According to SCAN+rVV10, the (100) surface of MgY2Cu2 [P4/mbm] (11.4 Å film) (remark: doubtful: it includes the strain energy of another functional's geometry) has a γ_surf of 1.45 J m-2.

At the r2SCAN level, a neutral Ge-on-Si antisite (site 1 of 4) in SnGeSi4N8 [Pm] (28-atom cell) shows a calculated maximum gap around the Fermi energy of 3.255 eV and a calculated highest occupied to lowest unoccupied eigenvalue gap of 3.255 eV.